When gaseous SnMe2(NH2) (name: amidodimethyltin) is calculated with ωB97X-D3(BJ), the Hirshfeld charge of the tin atom is 0.41 e, the charge per CH3 ligand (Hirshfeld) is -0.12 e, the Hirshfeld charge on the NH2 ligand is -0.17 e, the Hirshfeld spin population on the Sn atom is 0.63, the Hirshfeld spin population per CH3 ligand is 0.11 and the Hirshfeld spin population on the NH2 ligand is 0.14.
We ran LC-ωPBE-D3(BJ)/SMD//B3LYP-D4 with no outer waters on the aqueous conversion of [Zr(NH2O)(OH)3(H2O)2] (distorted pentagonal bipyramidal, singlet, ligand bound by 1 O on N and 1 amine N) to [Zr(NH2O)(OH)3(H2O)] (trigonal prismatic, singlet, ligand bound by 1 O on N and 1 amine N) (balanced by liquid water; ligand, in any protonation state: hydroxylamine) (remark: not checked against measurements) and found that its standard Gibbs free energy change at 25 °C is -8.2 kJ/mol.
When randomly distributed substitutional Ge on Si sites in tungsten disilicide (I4/mmm, #139) (Si-site fraction 5%, overall site fraction 3.2/100) is calculated with PBEsol, the density of states at the Fermi level is 0.095 states/(eV atom).
We ran PBE0-D3(BJ) on the gas-phase reaction IrCl(CO)2 + NH3 → Ir(NH2)(CO)2 + HCl and found that its size of the imaginary frequency along the reaction coordinate at the transition state is 99 1/cm, its d(N-H) of the breaking bond in the transition state is 1.844 Å, its d(Ir-Cl) of the breaking bond in the transition state is 3.296 Å, its interatomic distance between chlorine and hydrogen in the transition state, for the bond that forms is 1.328 Å and its interatomic distance between iridium and nitrogen in the transition state, for the bond that forms is 1.950 Å.
When a single Na interstitial in bond-switching amorphous SiO2 of ordinary density (in charge state +1, EF = (E_VBM + E_CBM)/2, averaged over the most favourable site per cell) is calculated with DD-PBE0 on r2SCAN geometries (remark: not checked against measurements; the glass is a bond-switching model), the formation energy with μ_Na set to the energy of an isolated Na atom is -3.40 eV.
We ran scalar-relativistic ωB97M-V on an isolated K⁰–Cu⁰ atom pair (pair energy minus the sum of the isolated-atom energies, lowest state found) (remark: not checked against measurements) and found that its E_int at R = 0.5 Å is 1049.7 eV, its E_int at R = 0.6 Å is 557.2 eV, its E_int at R = 0.7 Å is 307.2 eV, its E_int at R = 0.8 Å is 180.8 eV, its E_int at R = 0.9 Å is 112.4 eV and its E_int at R = 1 Å is 71.99 eV.
We ran harmonic transition-state theory on RPBE//rev-vdW-DF2 on the TiSi(210) surface reaction TiCl4* → TiCl3* + Cl* (Si-terminated slab, cell edges b < c < a) and found that its decadic logarithm of the forward rate coefficient in s⁻¹ at 200 °C is 9.4, its decadic logarithm of the forward rate coefficient in s⁻¹ at 300 °C is 10.0, its decadic logarithm of the forward rate coefficient in s⁻¹ at 400 °C is 10.4, its base-10 logarithm of the per-site reverse rate constant in s⁻¹ at 300 °C and unit coverages is 7.0 and its log10 of the reactive sticking probability at 300 °C is -1.1.
We ran ωB97X-D3(BJ) on gaseous ZnMe(dmae) (name: (2-dimethylaminoethoxo)(methyl)zinc) and found that its central atom–ligand distance d(Zn–C) is 1.949 Å, its d(Zn–O) is 1.844 Å, its d(Zn–N) is 2.219 Å, its θ(C–Zn–N) is 116 deg, its θ(C–Zn–O) is 158 deg and its θ(N–Zn–O) is 86 deg.
We ran HSE06 on an oxygen–silicon divacancy (V_O–V_Si) in quartz (silicon dioxide) (P3_221, #154) (spin magnetic moments of 0 and 1 μB in charge states +2 and +1, respectively, metastable in charge state +1) (remark: one charge is never the lowest (negative U); an unsure charge correction; such energies were too low in their lab check) and found that its vertical emission energy for radiative electron capture at charge state +2 is 1.56 eV, its vertical electron photoionization energy of the defect in charge state +1 is 6.28 eV, its vertical photoluminescence energy for hole capture at charge +1 is 1.54 eV and its vertical absorption energy for exciting a valence band electron to the defect at charge +2 is 6.26 eV.
When the reaction SiH2(g) + CH3* → CH2(SiH3)* (insertion in a surface bond) at a surface C atom on 4H-SiC(000-1) that is otherwise covered with H (H on an adjacent C, 0.98 nm² surface cell) is calculated with transition-state theory on r2SCAN+rVV10 (remark: not checked against measurements; a structure isn't fully relaxed), the decadic logarithm of the rate per available site in 1/s, from the gas phase over the barrier, at 1 Torr and 1100 °C is 1.8, the decadic logarithm of the rate per available site in 1/s, from the gas phase over the barrier, at 1 Torr and 1350 °C is 2.0 and the decadic logarithm of the rate per available site in 1/s, from the gas phase over the barrier, at 1 Torr and 1600 °C is 2.2.
We ran PBEsol on Li and Zr co-doped wurtzite GaN (4.17% and 8.33% of cation sites, respectively) (zero stress, one Ga42Zr4Li2N48 special quasirandom structure (SQS)) (remark: not checked against measurements) and found that its a-axis length is 3.220 Å and its lattice parameter c is 5.204 Å.
When gaseous P(SH)3⁺ (doublet, cation of: tris(sulfanyl)phosphine) is calculated with ωB97X-D3(BJ), the energy of zero-point vibrations is 0.855 eV, the smallest harmonic wavenumber is 156 1/cm and the highest ν_harm is 2707 1/cm.
We ran detailed balance with unit sticking on r2SCAN+rVV10//rev-vdW-DF2 on NO/IrAl(110) with mixed Al/Ir termination (remark: the same calculation in rev-vdW-DF2 missed its lab check on binding energies) and found that its log10 of the rate constant for desorption in s⁻¹ at 200 °C is -4.6, its log10 of the rate constant for desorption in s⁻¹ at 300 °C is -1.0 and its log10 of the rate constant for desorption in s⁻¹ at 400 °C is 1.4.
When Cr on N's site in free-standing monolayer h-BN is calculated with dielectric-dependent range-separated hybrid r2SCAN (remark: the conduction band edge is a weakly bound state; such values missed their lab check), the double donor level (+1/+2) below Ec is 7.21 eV, the donor level (0/+1) below Ec is 4.75 eV and the acceptor level (−1/0) below Ec is 1.75 eV.
We ran rev-vdW-DF2 with spin-orbit coupling on monolayer PtSe2 on a polar monolayer of α-In2Se3-type Ga2Se3 (1×1 on 1×1 cells, the polar layer strained to fit, the polar layer's dipole towards PtSe2, which lies on its fourfold side) (remark: not checked against measurements) and found that its valence band edge position EV relative to E_vac above the slab (at 0.24 of the path from Γ to M) is -5.063 eV, its fraction of the VBM probability density in layer 1 from the bottom is 100 %, its fraction of the VBM probability density in layer 2 from the bottom is 0.00 %, its conduction band edge at a fraction 0.44 of the Γ→M path, referenced to the vacuum level above the slab is -4.523 eV, its CBM weight on layer 1 from the bottom is 6 % and its CBM weight on layer 2 from the bottom is 94 %.
We ran HSE06 ΔSCF on r2SCAN+rVV10 geometries on a surface N atom (bonded to 3 Al, and to Hf of the adsorbate; 0.2 Å above the adsorbate-free surface's top heavy atom) beside the adsorbed product of the step Hf(NMe2)4 → Hf(NMe2)3* + NMe2* on clean AlN(10-10) (surface coverage 1.08 nm⁻²) (remark: its lab check passed, but had no case like this; the product may have lower forms) and found that its N 1s core-level binding energy (CLBE, from the surface's pre-adsorption vacuum level, aligned to one measured peak) is 401.37 eV and its N 1s chemical shift referenced to the substrate's own N 1s line is 0.25 eV.